Calculated properties

Task: estimate the GAM result for Hf3Fe8Sn (Cm).
Answer: density of electronic states g(E) within roughly 0.4 eV on either side of the Fermi level 0.610 states/eV per atom, spin polarisation near the Fermi level -20.86 % and maximum spin magnetic moment on a single atom 2.308 μB

Task: estimate the optB88-vdW result for Ag3AsO4 (P-43n).
Answer: density of electronic states g(E) within roughly 0.4 eV on either side of the Fermi level 0.311 states/eV per atom

Q: What does HSE06 give for substitutional Cl on the S site (site 1 of 3) in a sheet of TaWS3Se (1 in 18)?
A: The density of electronic states g(E) within roughly 0.4 eV on either side of the Fermi level is 0.245 states/eV per atom.

Task: estimate the r²SCAN+D3(BJ) result for Ca2YPt9 (C2/m).
Answer: density of electronic states g(E) within roughly 0.4 eV on either side of the Fermi level 0.584 states/eV per atom